Calculated properties

MACE-MPA-0 (machine-learned potential) predicts that Hf<sub>2</sub>ZrN (space group Cmmm, no. 65) has a formation energy of -0.92 eV per atom.